Computed values

Formula & Symmetry & Case & Functional & Remark & Surface formation energy [J m-2] \\
\hline
F5 K1 Zr1 (001) surface & Immm, no. 71 & thickness t = 13.7 Å & SevenNet-l3i5+D3(BJ) (machine-learned potential) & - & 0.26 \\
Al3 Co2 Hf3 Rh1 (10-10) surface & P-62m, no. 189 & thickness t = 17.8 Å & SevenNet-0 (machine-learned potential) & - & 1.66 \\
Sr2SnO4 & Cmce & (110) surface, 13.0 Å film & HISS & doubtful: it includes the strain energy of another functional's geometry & 1.28 \\
Ru2 Sn1 U2 (100) surface & P4/mbm, no. 127 & thickness t = 3.7 Å & DFT-PBEsol & - & 1.92 \\
Hf3RuPd2 & P4/mmm & (110) surface, 4.5 Å film & DFT (r2SCAN) & - & 1.66 \\
Sc1 Ti2 Zn6 (10-10) surface & P6/mmm, no. 191 & thickness t = 19.1 Å & hybrid DFT (HSE06) & doubtful: it includes the strain energy of another functional's geometry & 1.68 \\
Co1 Fe3 (100) surface & P4/nmm, no. 129 & thickness t = 7.0 Å & SevenNet-l3i5 (machine-learned potential) & - & 2.83 \\
F6 Sr1 V1 Zn1 (11-20) surface & P312, no. 149 & thickness t = 5.4 Å & PET-OMat-S (machine-learned potential) & - & 0.54 \\
Ag4 Cu1 Zn5 (110) surface & P4/mmm, no. 123 & thickness t = 8.3 Å & DFT-PBEsol & - & 1.14 \\
H6 K3 Re1 (110) surface & Fm-3m, no. 225 & thickness t = 9.0 Å & optB88-vdW & doubtful: it includes the strain energy of another functional's geometry & 0.56 \\
B1 Pd2 (010) surface & Pnnm, no. 58 & thickness t = 5.1 Å & HSEsol & doubtful: it includes the strain energy of another functional's geometry & 1.91 \\
In1 Pt5 (100) surface & C2/m, no. 12 & thickness t = 9.2 Å & DFT-PBEsol & - & 1.55 \\
Al8 Si1 (101) surface & I4/mmm, no. 139 & thickness t = 3.6 Å & DFT (r2SCAN) & - & 1.14 \\
Al5 Co6 Ga1 (010) surface & Cmmm, no. 65 & thickness t = 6.0 Å & hybrid DFT (HSE06) & doubtful: it includes the strain energy of another functional's geometry & 2.56 \\
Al1 Hf2 N1 (11-20) surface & R-3m, no. 166 & thickness t = 7.9 Å & hybrid DFT (HSE06) & doubtful: it includes the strain energy of another functional's geometry & 2.05 \\
Rh5 Ru1 Y6 (010) surface & Cmmm, no. 65 & thickness t = 21.5 Å & DFT (r2SCAN) & - & 1.45 \\
ScHfN & P3m1 & (11-20) surface, 8.0 Å film & vdW-DF-cx & doubtful: it includes the strain energy of another functional's geometry & 2.16 \\
MgZrPdCu & F-43m & (110) surface, 9.1 Å film & EAM (force field) & - & 1.40 \\
Al1 In2 N3 (11-20) surface & P-3m1, no. 164 & thickness t = 4.7 Å & PET-OMat-S (machine-learned potential) & - & 1.60 \\
ordered Cd0.8Hg0.2S (010) surface & Imm2, no. 44 & thickness t = 10.3 Å & MS2 & doubtful: it includes the strain energy of another functional's geometry & 0.42 \\
Ag2GeSTe2 & Cmc21 & (100) surface, 13.0 Å film & PET-OMat-S (machine-learned potential) & - & 0.07 \\
Ag1 Cd2 Ga1 Se4 (100) surface & I-42m, no. 121 & thickness t = 15.0 Å & DFT-PBEsol & - & 0.56 \\
As5 La6 P1 (010) surface & C2/m, no. 12 & thickness t = 19.4 Å & DFT-PBEsol & - & 1.21 \\
Au2 Mg8 Pd1 (001) surface & Immm, no. 71 & thickness t = 12.5 Å & DFT-PBEsol & - & 1.00 \\
Nb1 Rh1 (001) surface & P2/m, no. 10 & thickness t = 4.5 Å & hybrid DFT (HSE06) & doubtful: it includes the strain energy of another functional's geometry & 2.24 \\
Ag1 Au1 Pd1 (100) surface & C2, no. 5 & thickness t = 6.9 Å & PET-MAD-S 1.6 (machine-learned potential) & - & 1.09 \\
Ba3 Ga2 Pd2 (100) surface & Immm, no. 71 & thickness t = 8.7 Å & hybrid DFT (HSE06) & doubtful: it includes the strain energy of another functional's geometry & 0.56 \\
Si10 Ta2 W3 (100) surface & C2/m, no. 12 & thickness t = 12.5 Å & PET-OMat-S (machine-learned potential) & - & 2.14 \\
Pu1 Sb1 Te1 (100) surface & P4/nmm, no. 129 & thickness t = 6.4 Å & PET-OMat-S (machine-learned potential) & - & 0.82 \\
La4YGa5 & P4/mmm & (110) surface, 5.2 Å film & hybrid DFT (HSE06) & doubtful: it includes the strain energy of another functional's geometry & 0.88 \\
Ga2 Ir1 (10-10) surface & P-62m, no. 189 & thickness t = 18.4 Å & DFT (r2SCAN) & - & 1.41 \\
Ni8 Ti1 (100) surface & I4/mmm, no. 139 & thickness t = 14.9 Å & MEAM (force field) & - & 2.26 \\